compound & symmetry & system & theory & remark & result & measured \\
\hline
Sr$_2$Rh$_5$Ge$_4$ & Fmmm & - & hybrid DFT (HSE06) & - & electronic density of states near the Fermi level (within about 0.4 eV) 0.316 states/eV per atom & - \\
Hf2ZrN & Cmmm & (100) surface, 9.6 Å film & r2SCAN+SOC & - & electronic density of states near the Fermi level (within about 0.2 eV) 0.659 states/eV per atom & - \\
Ta$_2$PdSe$_6$ & C2/m & neutral point defect V$_\text{Pd}$, pure-element reservoirs, 45-atom supercell & DFT (r2SCAN) & doubtful: it includes the strain energy of another functional's geometry & defect formation energy 2.17 eV & - \\
Zr$_4$MoGe$_3$ & I4/mcm & - & DFT (r2SCAN) & - & formation energy -0.76 eV atom⁻¹ & - \\
Ga$_6$NP$_5$ & P3m1 & neutral point defect V$_\text{P}$ (site 5 of 5), 48-atom host supercell & PBEsol+D3(BJ) & doubtful & net spin magnetic moment per cell 0.333 μB; largest atomic spin magnetic moment 0.072 μB & - \\
delafossite YCuO$_2$ & R$\bar{3}$m & - & hybrid DFT (HSE06) & - & calculated maximum gap around the Fermi energy 3.946 eV; calculated energy of the lowest unoccupied state relative to the highest occupied state 3.946 eV & YCuO2 (phase not stated): optical gap = 3.5 eV \\
YHBrI & - & neutral point defect V$_\text{H}$ in a sheet, 36-atom host supercell & HISS & doubtful & ionization potential (IP) 4.46 eV & - \\
Rb$_{11}$SrK$_4$Zn$_8$Ge$_8$ & Cm & - & DFT (r2SCAN) & - & unit-cell parameter a 16.13 angstrom; length of lattice vector b 12.24 angstrom; c-axis length 10.76 angstrom & - \\